Computed values

crystal & space group & experiment & functional & remark & result \\
\hline
Co$_{3}$InSn$_{2}$ & P6/mmm & - & r2SCAN & - & G-modulus 66 GPa; modulus of elasticity in tension 164 GPa \\
CoSi$_{2}$ (111) (Fm-3m)/W (111) (Im-3m) interface & - & - & r2SCAN+rVV10 & - & work of separation per unit area 4.17 J/m2; d$_{min}$ (film–substrate) 2.33 Å; contact potential difference Φ(CoSi$_{2}$) − Φ(W) 0.879 eV \\
In contact to AlGaAs$_{2}$ (110) & - & - & r2SCAN & - & specific interfacial energy 0.249 J/m2 \\
a-ZrO$_{2}$–W$_{3}$Ca interface & - & - & r2SCAN & a learned potential made the glass; this method failed a lab check: effective work function on HfO₂ & effective gate work function φ$_{m}$,eff 3.55 eV \\
Ba$_{3}$MgTaNbO$_{9}$ & P3m1 & - & DD-r2SCANH with spin-orbit coupling & - & minimum direct energy gap less the fundamental gap with the dielectric-dependent hybrid DD-r²SCANH 0.16 eV \\
SiO$_{2}$ (10-10) (P3$_{2}$21) covered by PbO (100) (Pbcm) & - & - & r2SCAN+rVV10 with HSE06 band edges & - & hole barrier from PbO into SiO$_{2}$ 1.70 eV; electron barrier from SiO$_{2}$ into PbO -3.26 eV \\
Fm-3m Li2Te(110) on I-42d CuInS2(110) & - & - & r2SCAN+rVV10 & - & work of separation per unit area 0.470 J/m2; d$_{min}$ (film–substrate) 2.56 Å; interface dipole barrier -0.666 eV \\
Au (111) (Fm-3m) contact to HfO$_{2}$ (100) (Pca2$_{1}$), fit 4 & - & Au on HfO2: Schottky barrier for electrons = 3.7 eV (ALD film on (100) Si, internal photoemission) & r2SCAN+rVV10 with HSE06 band edges & this method failed a lab check: a barrier's change between two metals on one substrate & electron injection barrier 2.06 eV; hole injection barrier 3.98 eV \\